Calculated properties

DFT-HSE06 run on cubic yttrium oxide, F atom occupying an O lattice site complexed with a F atom occupying an O lattice site (FO–FO), charge -1, spin 1/2, about C1 symmetry, nucleus: Y with 6 O at 2.25 to 2.37 Å, 3.67 Å from the atom with the most spin (remark: hardly checked against measurements for such a metal; the orbital term is left out, and may be large; the isotropic part lacks core polarization) finished: principal ⁸⁹Y hyperfine value (smallest in size) = -15.9 MHz, principal ⁸⁹Y hyperfine value (middle in size) = -16.8 MHz, principal ⁸⁹Y hyperfine value (largest in size) = -25.0 MHz